First-principles data

tetragonal ThBa2S6 in P42/nmc, #137 | DFT-PBEsol | E_f: -1.73 eV atom⁻¹
rhombohedral AlCdAsSe in R3m, #160 | DFT-r2SCAN | E_f: -0.68 eV atom⁻¹
monoclinic Ni7Ir3 in C2/m, #12 | DFT-r2SCAN | E_f: 0.07 eV atom⁻¹
orthorhombic GaAlNiCoIr2Hf2 in I212121, #24 | DFT-PBEsol | E_f: -0.74 eV atom⁻¹
hexagonal Ga2Ni3Sc in P63/mmc, #194 | SCAN+rVV10 (remark: doubtful: it includes the strain energy of another functional's geometry) | E_f: -0.61 eV atom⁻¹
Ta2MoCo9 in P-3m1 | r2SCAN+rVV10 | E_f: 0.00 eV atom⁻¹
In2CrAlO6 in R3 | DFT (LDA) | E_f: -2.27 eV atom⁻¹
tetragonal MoTaN in P4/nmm, #129 | MS-B86bl (remark: doubtful: it includes the strain energy of another functional's geometry) | E_f: -0.67 eV atom⁻¹